First-principles data

La2Cr4Si3GeC2 (I4mm)
functional: rev-vdW-DF2
N(E) within ~0.4 eV of EF: 0.745 states/eV per atom
DOS spin polarization near EF: 5.82 %
highest spin magnetic moment among all atomic sites: 1.060 μB

In2AsP (P4/mmm)
functional: LDA
N(E) within ~0.4 eV of EF: 0.487 states/eV per atom
InP–InAs mixing energy (Fm-3m endmembers as reference): 12.21 meV/atom
maximum phonon frequency at Γ (simulation cell): 224.1 cm^-1

Sc2Co5NiB4 (Cmmm)
functional: r2SCAN
N(E) within ~0.4 eV of EF: 0.480 states/eV per atom
maximum phonon frequency at Γ (simulation cell): 737.6 cm^-1

Ba2Sr2Cd4Si3Ge (I4mm), on the lattice of Ba2Sr2Mg4Si3Ge
functional: BLYP
N(E) within ~0.4 eV of EF: 0.227 states/eV per atom